r2SCAN ΔSCF on r2SCAN+rVV10 geometries predicts that an S atom (bonded to 2 H, and to Si of the surface) of intact adsorbed H2S on β-Si3N4 (10-10) surface without adsorbates (adsorbed at a surface density of 0.76 × 10¹⁴ per cm²) (remark: not checked against measurements) has an initial-state term of ΔEB(S 2p3/2) relative to S attached to 2 H in H2S gas of 3.66 eV.